DFT results

formula; symmetry; case; functional; remark; result
trigonal Co2 Ni1 Si5 V1(11-20); P3m1, No. 156; 3.8 Å slab; SevenNet-0 (machine-learned potential); -; E_surf 1.45 J/m^2
La2Sc; -; (110) film, about 10 Å thick, with Ce for the outermost La; PBEsol+SOC; -; E_vac − E_F 3.13 eV
chalcopyrite cadmium tin phosphide; I-42d, No. 122; Mg_{Sn} defect, 1 out of 8; HSE; doubtful: it includes the strain energy of another functional's geometry; ΔE_sub 1.32 eV
tetragonal ordered Cs0.5Rb0.5CaAs; P4mm, No. 99; -; DD-RSH-CAM; -; median of the optical transition energies 4.734 eV
RhNi3Al4; P4/mmm; (110) surface, 4.1 Å film; HSEsol; doubtful; near-Fermi-level density of states (DOS, window half-width ≈ 0.2 eV) 0.486 states/eV per atom
cubic Rh1 Ru1 Ti1 Zn1(110); F-43m, No. 216; 10.6 Å slab; r²SCAN; -; "mean nearest-neighbour distance 2.538 Å; slab thickness between the outermost nuclei 8.824 Å; minimum interatomic distance 2.476 Å"
orthorhombic Al1 Ta1 V1; Imma, No. 74; -; HSE12s; -; near-Fermi-level density of states (DOS, window half-width ≈ 0.4 eV) 0.586 states/eV per atom
cubic F3 Pd1 Tl1; Pm-3m, No. 221; -; vdW-DF3-opt2; -; near-Fermi-level density of states (DOS, window half-width ≈ 0.4 eV) 0.276 states/eV per atom